First-principles data

DFT-r2SCAN predicts that Si_Sc-V_Sc pair in ScSi (Cmcm) (remark: this method missed its lab check on diffusion in compounds; its lowest form is 2 × Sc vacancy plus Si interstitial; a lower path may exist) has a migration barrier (along a) of 1.78 eV, an activation energy of diffusion, formation plus migration (along a, stoichiometric crystal at 300 °C) of 6.60 eV, a migration barrier counted from the lowest metastable state on its path (along a) of 1.66 eV, a saddle-point energy relative to the unreconstructed defect (along a) of 1.72 eV, a migration barrier (along b) of 2.11 eV and an activation energy of diffusion, formation plus migration (along b, stoichiometric crystal at 300 °C) of 6.92 eV.

optB86b-vdW on r2SCAN geometries predicts that interstitial Cu (Cu_i) diffusion in Ta (Im-3m) (remark: not checked against measurements; activation energies built on it missed their lab check) has a migration barrier (in all three dimensions) of 0.03 eV.

DFT-PBEsol predicts that the Al adatom on Al-terminated D513 Ni2Al3(0001) (non-reconstructed surface, lowest-γ termination) (remark: the same calculation in r2SCAN missed its lab check on pure metals' adatoms; this ideal face wouldn't be stable in equilibrium) has a migration barrier of 0.61 eV.

DFT-HSE06 gives vacancy-mediated Cl diffusion on the O sublattice in monoclinic ZrO2 (P2_1/c) (path: the lowest for long-range travel within one plane, charge +3) (remark: not checked against measurements) a migration barrier of 1.94 eV.

PBEsol on r2SCAN geometries gives Al migration by the vacancy mechanism in Ta2N (P-31m) (on Ta's site, paired with a vacancy of Ta) (remark: not checked against measurements; activation energies built on it missed their lab check) a migration barrier (within the (001) plane) of 3.56 eV, a upper bound on the migration barrier (in all three dimensions) of 3.90 eV and a top of the highest hop in which the guest moves (above the lowest guest-vacancy pair) of 0.93 eV.

DFT-r2SCAN predicts that diffusion of the Cu vacancy along the (211) twin boundary in θ-CuAl2 (remark: not checked against measurements) has a migration barrier (along [01-1]) of 0.79 eV, a migration barrier (in the plane, perpendicular to [01-1]) of 0.79 eV, a migration barrier in the easiest direction minus the bulk's of -0.05 eV and a migration barrier in the easiest direction minus the bulk's, plus the segregation energy of -0.39 eV.

DFT-r2SCAN predicts that Ga migration by the vacancy mechanism in Nb (Im-3m) (path: the lowest for long-range travel, on Nb's site, paired with a vacancy of Nb) (remark: an unconfirmed saddle) has a migration barrier of 0.75 eV.

optB86b-vdW on r2SCAN geometries gives Si diffusion by exchange with a vacancy in TiAl3 (I4/mmm) (substitutional on the Al site, paired with V_Al) (remark: not checked against measurements; an upper bound; activation energies built on it missed their lab check) a migration barrier (within the (001) plane) of 0.86 eV, a upper bound on the migration barrier (in all three dimensions) of 1.09 eV and a top of the highest hop in which the guest moves (above the lowest guest-vacancy pair) of 0.84 eV.

DFT-r2SCAN gives diffusion of the Sc vacancy along the coincidence interface of Al3Sc(111) with Si-terminated 3C-SiC(111) (commensurate 4:13 interface supercell, rotated 13.9°, SiC strained 4.1%/4.1%) (remark: this method missed its lab check; an idealized interface) a migration barrier (along [10-1]) of 2.46 eV, a migration barrier (along [-12-1]) of 2.46 eV, a migration barrier in the easiest direction minus the bulk's of -1.42 eV and a migration barrier in the easiest direction minus the bulk's, plus the segregation energy of -2.00 eV.

DFT-PBEsol predicts that a vacant Al site on the (111) surface of cubic L12 Al3Li with mixed Al/Li termination (lowest-energy surface reconstruction found within the (1×1) cell) (remark: the same calculation in r2SCAN missed its lab check on pure metals' adatoms; its lowest form is Al vacancy plus Li on Al's site plus Al on Li's site; a lower form of the defect may exist; this form of the face wouldn't be stable in equilibrium) has a migration barrier (along [10-1]) of 0.59 eV, an activation energy of diffusion, formation plus migration (along [10-1], stoichiometric crystal at 300 °C) of 0.93 eV, a migration barrier counted from the lowest metastable state on its path (along [10-1]) of 0.57 eV, a migration barrier (across [10-1]) of 0.64 eV, an activation energy of diffusion, formation plus migration (across [10-1], stoichiometric crystal at 300 °C) of 0.98 eV and a migration barrier counted from the lowest metastable state on its path (across [10-1]) of 0.62 eV.

RPBE predicts that the Ru self-interstitial diffusing along a grain boundary in CsCl-type RuAl (Σ5 symmetric tilt, (210) plane, [001] axis) (remark: not checked against measurements; the defect's lowest form includes an antisite, and might come apart) has a migration barrier (along [001]) of 0.82 eV, a migration barrier (along [1-20]) of 1.73 eV, a migration barrier in the easiest direction minus the bulk's of 0.76 eV and a migration barrier in the easiest direction minus the bulk's, plus the segregation energy of -2.01 eV.

DFT-r2SCAN gives interstitial Ta (Ta_i) diffusion in Ti2N (P4_2/mnm) (remark: not checked against measurements) a migration barrier (along [110]) of 1.64 eV, a migration barrier (in all three dimensions) of 1.75 eV, a solution energy at the highest saddle (against bulk Ta) of 7.32 eV, an energy of the true interstitial above the lowest form, where it takes a host atom's site of 0.93 eV and a migration barrier as a true interstitial, never resting on a host atom's site of 0.82 eV.

RPBE gives interstitial Al in Al3V (I4/mmm) (D022 structure) (remark: the same calculation in r2SCAN missed its lab check on diffusion in compounds) a migration barrier (in the basal plane) of 0.76 eV and an activation energy of diffusion, formation plus migration (in the basal plane, stoichiometric crystal at 300 °C) of 5.45 eV.

DFT-r2SCAN gives interstitial Fe (Fe_i) diffusion in β-SiC (path: the lowest for long-range travel, charge 0) (remark: not checked against measurements) a migration barrier of 2.82 eV, a migration volume (positive if pressure raises the barrier) of 5.3 Å³, a slope of the migration barrier with tensile biaxial strain in the (001) plane (minimum over orientations) of -147 meV/%, a slope of the migration barrier with tensile biaxial strain in the (001) plane (maximum over orientations) of -57 meV/%, a slope of the migration barrier with tensile strain under uniaxial stress along [110] (minimum over orientations) of -193 meV/% and a slope of the migration barrier with tensile strain under uniaxial stress along [110] (maximum over orientations) of 38 meV/%.

DFT-HSE06 predicts that interstitial H (H_i) diffusion in rock salt MgO (path: the lowest for long-range travel, charge -1) (remark: not checked against measurements) has a migration barrier of 0.87 eV, a migration volume (positive if pressure raises the barrier) of 3.3 Å³, a slope of the migration barrier with tensile biaxial strain in the (001) plane (minimum over orientations) of -218 meV/%, a slope of the migration barrier with tensile biaxial strain in the (001) plane (maximum over orientations) of 39 meV/%, a slope of the migration barrier with tensile strain under uniaxial stress along [110] (minimum over orientations) of -156 meV/% and a slope of the migration barrier with tensile strain under uniaxial stress along [110] (maximum over orientations) of 18 meV/%.

DFT-PBEsol predicts that interstitial Ru (Ru_i) diffusion in bixbyite In2O3 (Ia-3) (path: the lowest for long-range travel, charge +2) (remark: a change of spin could lower the barrier; not checked against measurements) has a migration barrier of 2.04 eV and a migration volume (positive if pressure raises the barrier) of 9.4 Å³.

DFT-PBEsol predicts that a single Ta vacancy at the mixed Si/Ta-terminated Ta2Si(101) surface (CuAl2 type) (non-reconstructed surface, lowest-γ termination) (remark: the same calculation in r2SCAN missed its lab check on pure metals' adatoms; a lower path may exist; this ideal face wouldn't be stable in equilibrium) has a migration barrier (across [-1-11]) of 3.38 eV and an activation energy of diffusion, formation plus migration (across [-1-11], stoichiometric crystal at 300 °C) of 3.59 eV.

DFT-r2SCAN gives Ga migration by the vacancy mechanism in NiAl (Pm-3m) (on Al's site, paired with a vacancy of Al) (remark: not checked against measurements; an upper bound; activation energies built on it missed their lab check) a migration barrier (in all three dimensions) of 2.08 eV and a top of the highest hop in which the guest moves (above the lowest guest-vacancy pair) of 1.69 eV.

optB86b-vdW on r2SCAN geometries gives interstitial W (W_i) diffusion in TaN (P-6m2) (remark: not checked against measurements) a migration barrier (within the (001) plane) of 1.82 eV, a upper bound on the migration barrier (in all three dimensions) of 2.69 eV and a solution energy at the highest saddle (against bulk W) of 15.89 eV.

RPBE gives Au_Al-V_Al pair in AuAl2 (Fm-3m) (remark: the same calculation in r2SCAN missed its lab check on diffusion in compounds) a migration barrier of 0.77 eV and an activation energy of diffusion, formation plus migration (stoichiometric crystal at 300 °C) of 3.09 eV.

HSE06 on r2SCAN geometries gives Ag diffusion by exchange with a vacancy in TiC (Fm-3m) (substitutional on the Ti site, paired with V_Ti) (remark: not checked against measurements; a lower path may be missing; a hybrid on so coarse a k-mesh is unreliable in a metal; activation energies built on it missed their lab check) a migration barrier (in all three dimensions) of 6.19 eV and a top of the highest hop in which the guest moves (above the lowest guest-vacancy pair) of 6.19 eV.

DFT-r2SCAN gives interstitial Na (Na_i) diffusion in β-Ga2O3 (C2/m) (path: the lowest for long-range travel along one line, charge +1) (remark: not checked against measurements) a migration barrier of 0.40 eV, a migration volume (positive if pressure raises the barrier) of 1.2 Å³, a slope of the migration barrier with tensile biaxial strain in the (001) plane of -8 meV/% and a slope of the migration barrier with tensile strain under uniaxial stress along [100] of -32 meV/%.

DFT-PBEsol predicts that Ge migration by the interstitial mechanism in diamond cubic Si (Fd-3m) (path: the lowest for long-range travel, charge 0) has a migration barrier of 0.48 eV.

DFT-PBEsol predicts that vacancy-mediated Ga diffusion on the Co sublattice in fluorite-type CoSi2 (Fm-3m) (path: the lowest for long-range travel) (remark: not checked against measurements) has a migration barrier of 3.17 eV, a migration volume (positive if pressure raises the barrier) of 6.9 Å³, a slope of the migration barrier with tensile biaxial strain in the (001) plane (minimum over orientations) of -140 meV/%, a slope of the migration barrier with tensile biaxial strain in the (001) plane (maximum over orientations) of -14 meV/%, a slope of the migration barrier with tensile strain under uniaxial stress along [100] (minimum over orientations) of -52 meV/% and a slope of the migration barrier with tensile strain under uniaxial stress along [100] (maximum over orientations) of 26 meV/%.

HSE06 on r2SCAN geometries predicts that W vacancy hopping in W2N (I4_1/amd) (self-diffusion) (remark: not checked against measurements; may be off by 1 eV or more, as the host rearranges round the W vacancy; the host's order may not be its lowest; two searches gave different forms of the vacancy; a hybrid on so coarse a k-mesh is unreliable in a metal; activation energies built on it missed their lab check) has a migration barrier (in all three dimensions) of 5.52 eV.

DFT-r2SCAN predicts that interstitial Cr (Cr_i) diffusion in HfZrO4 (Pc) (an ordered alloy, path: the lowest for long-range travel along one line, charge 0) (remark: a change of spin could lower the barrier; not checked against measurements) has a migration barrier of 2.49 eV.

PBEsol on r2SCAN geometries predicts that Au migration by the interstitial mechanism in NiSi (Pnma) (axes b < a < c) (remark: not checked against measurements) has a migration barrier (along [010]) of 2.44 eV, a migration barrier (within the (100) plane) of 2.68 eV, a migration barrier (in all three dimensions) of 2.70 eV and a solution energy at the highest saddle (against bulk Au) of 4.63 eV.

DFT-r2SCAN predicts that K migration by the interstitial mechanism in HfO2 (Pca21) (path: the lowest for long-range travel along one line, charge +1) (remark: not checked against measurements) has a migration barrier of 1.67 eV.

PBEsol on r2SCAN geometries predicts that Mo diffusion by exchange with a vacancy in TiSi2 (Fddd) (substitutional on the Ti site, paired with V_Ti, lattice parameters a < b < c) (remark: not checked against measurements; activation energies built on it missed their lab check) has a migration barrier (in all three dimensions) of 5.21 eV and a top of the highest hop in which the guest moves (above the lowest guest-vacancy pair) of 5.21 eV.

RPBE on r2SCAN geometries predicts that Ag diffusion by exchange with a vacancy in ZrN (Fm-3m) (substitutional on the Zr site, paired with V_Zr) (remark: not checked against measurements; activation energies built on it missed their lab check) has a migration barrier (in all three dimensions) of 3.11 eV and a top of the highest hop in which the guest moves (above the lowest guest-vacancy pair) of 0.37 eV.

DFT-PBEsol gives As migration by the vacancy mechanism in wurtzite GaN (P63mc) (path: the lowest for long-range travel, on N's site, paired with a vacancy of N, charge +1) (remark: not checked against measurements) a migration barrier of 4.05 eV.

DFT-PBEsol predicts that the Si-site vacancy at the Si/Zr-terminated surface of the CrB-type ZrSi(001) slab (bulk-terminated surface) (remark: the same calculation in r2SCAN missed its lab check on pure metals' adatoms; may depend on the cell's size; this ideal face wouldn't be stable in equilibrium) has a migration barrier (along [100]) of 1.29 eV, an activation energy of diffusion, formation plus migration (along [100], stoichiometric crystal at 300 °C) of 3.01 eV, a migration barrier (across [100]) of 2.96 eV and an activation energy of diffusion, formation plus migration (across [100], stoichiometric crystal at 300 °C) of 4.67 eV.